First-principles data

MgTi3Pt4 (R-3m, rhombohedral), lattice fixed to that of MgTi3Co4 | r2SCAN meta-GGA | mean density of states in a window of roughly ±0.2 eV centred on EF: 0.715 states/eV per atom
MgAuSb (P63/mmc, hexagonal) | HSE06 hybrid DFT | mean density of states in a window of roughly ±0.2 eV centred on EF: 0.162 states/eV per atom